| compound | space group | method | remark | result |
|---|---|---|---|---|
| Y₂Pd₂Zn₁₅ | R-3m | r²SCAN | - | unscreened plasma energy of the conduction electrons 4.42 eV; lowest of the three principal unscreened plasma energies 3.90 eV; lowest plasmon energy ħω_pl 12.53 eV; localized surface plasmon resonance quality factor −ε1/ε2 at 633 nm 0.55; percentage of solar radiation absorbed by an opaque slab 32 %; fraction of daylight transmitted by a 10-nm-thick film 28 % |
| Sc₂Rh₂Ga₃Ge | Cm | r²SCAN | - | σ_abs/V for a small spherical nanoparticle in water at λ = 400–700 nm 17 μm²/μm³; σ_abs/V for a small spherical nanoparticle in water at λ = 700–1350 nm 6.4 μm²/μm³ |
| NaTi₄O₈ | P-1 | r2SCAN+U | - | cell volume per atom 11.3 Å3/atom |
| Na2SnTeO6 | P21/c | HSE06 | - | theoretical bandgap energy 3.00 eV |
| CaPd2P2 | P4/nmm | r²SCAN | - | electronic density of states at the Fermi level N(EF) 0.40 per eV per atom |
| HfNi₄Ir | F-43m | r²SCAN | - | cell volume per atom 12.4 Å3/atom |
| NaInBr₂ | Fd-3m | HSE06 | - | theoretical smallest valence-to-conduction band separation at the same k-point 3.58 eV; theoretical Eg (with SOC) 2.91 eV |
| Na2OsF6 | P-31m | r²SCAN | - | hole effective mass in the ab plane 42 m_e |
| Zr₂TiGa | P4/mmm | r²SCAN | metallic, and in good metals electrons carry most of the heat | κe at 300 K (Wiedemann–Franz, PBEsol) 21 W/mK; K/μ 2.17; longitudinal wave velocity 5.08 km s⁻¹; transverse sound velocity 2.72 km s⁻¹; Debye sound velocity vD 3.03 km s⁻¹; Debye temp. 335 K; κph,min 0.81 W/mK |
| Ni₃Cu₂Ga | Cmmm | r²SCAN | - | shear modulus 65.1 GPa; modulus of elasticity 175 GPa; Poisson ratio 0.35; density 9.24 g cm⁻³; bulk modulus 191 GPa; A^U 3.9 |
| CuAs₇PS₇Cl | P2₁/c | r2SCAN+rVV10 | - | EFG Vzz (Cu) -0.64 ×10²¹ V/m²; EFG asymmetry (Cu) 0.57; magnitude of the Cu quadrupole coupling constant 3.38 MHz; highest-frequency Cu NQR line 1.78 MHz; EFG Vzz (P) -10.8 ×10²¹ V/m²; EFG asymmetry (P) 0.02 |
| AlW3O8 | P-1 | HSE06 | - | theoretical bandgap energy 0.84 eV |
| ScPt₉In₂ | P4/mmm | r²SCAN | - | unscreened plasma frequency 3.94 eV; rms Fermi velocity ⟨v_F²⟩^(1/2) 3.56 ×10⁵ m/s; ρ0 × λ 12.4 ×10⁻¹⁶ Ω m²; smallest intraband plasma frequency 3.47 eV; largest principal plasma frequency 4.15 eV; electrical resistivity times electron mean free path (ρ·λ) for transport along the best axis 11.2 ×10⁻¹⁶ Ω m² |
| RbFeSeS | C2/m | r2SCAN+rVV10 | - | mean atoms-in-molecules (AIM) charge on Rb 0.84 e; mean atoms-in-molecules (AIM) charge on Fe 1.01 e; mean atoms-in-molecules (AIM) charge on Se -0.85 e; mean atoms-in-molecules (AIM) charge on S -0.99 e |
| Rb₂OsO₃ | P6₃/m | r2SCAN+rVV10 | - | number of electrons in occupied 4p states per Rb atom 6.0; DOS-weighted average of E − E_VBM over occupied Rb 4p states -10.97 eV; number of electrons in occupied 5d states per Os atom 5.7; DOS-weighted average of E − E_VBM over occupied Os 5d states -3.75 eV; number of electrons in occupied 2p states per O atom 4.9; DOS-weighted average of E − E_VBM over occupied O 2p states -4.27 eV |
| LiYCdCl₆ | P-31c | r2SCAN+rVV10 | - | hole effective mass in the ab plane 9.7 m_e; effective hole mass along the crystallographic c axis 1.5 m_e |
| Sr3La4O9 | Cc | HSE06 | - | theoretical bandgap energy 5.31 eV |
| ThRu₂P₂ | Pnma | r²SCAN | - | energy above the ground-state hull 0.0 meV per atom; cohesive energy of the solid 6.20 eV/atom; density 10.03 g cm⁻³; heat of formation with spin-orbit effects included -1.137 eV/atom |
| Hf₂ZrP | Cmcm | r²SCAN | - | EFG Vzz (Hf) -3.88 ×10²¹ V/m²; EFG asymmetry (Hf) 0.50; magnitude of the Hf quadrupole coupling constant 316 MHz; highest-frequency Hf NQR line 66.0 MHz; EFG Vzz (Zr) 6.97 ×10²¹ V/m²; EFG asymmetry (Zr) 0.94 |
| Tl₂ReI₄Cl₂ | C2/m | r2SCAN+rVV10 | - | E_f -0.61 eV/atom |
| CoNi9Cu2 | P4/mmm | r²SCAN | - | logarithmic volume derivative of the magnetic moment 0.78; bulk modulus 209 GPa |
| Sr2Pd4Sn3 | Cmce | r²SCAN | - | lightness (L*) 79; a* value 3; CIELAB b* (+ yellow, − blue) 13; CIE 1976 a,b chroma 13 |
| TaNi₆Ga | P-6m2 | r²SCAN | - | ε2^inter(0.5 eV) 53; ε2^inter(0.75 eV) 61; ε2^inter(1 eV) 59; ε2^inter(1.25 eV) 38; ε2^inter(1.5 eV) 33; ε2^inter(2 eV) 32 |
| Y₂CuZn | Fm-3m | r²SCAN | - | E_f -0.29 eV/atom |